First-principles data

## Na2H6PtO6 (P-3, trigonal)
rVV10 results
heat of formation: -1.20 eV/atom

## Cs2NbBr2I4 (C2/m, monoclinic)
TM results
remark: doubtful: it includes the strain energy of another functional's geometry
heat of formation: -1.32 eV/atom

## TaNb2 (Cmmm, orthorhombic)
HSE results
remark: doubtful: it includes the strain energy of another functional's geometry
heat of formation: 0.00 eV/atom

## Hf3PTe3 (P21/m, monoclinic)
HSE results
remark: doubtful: it includes the strain energy of another functional's geometry
heat of formation: -1.09 eV/atom

## Sc3FeGa3Sn2 (P-62m)
r²SCAN results
heat of formation: -0.49 eV/atom

## PtAlO4 (Pmmm, orthorhombic)
BEEF-vdW results
heat of formation: -1.40 eV/atom

## Co3NiB4 (Cm, monoclinic)
GGA-PBEsol results
heat of formation: -0.40 eV/atom

## ZrNiGa (P-62m, hexagonal)
r²SCAN results
heat of formation: -0.70 eV/atom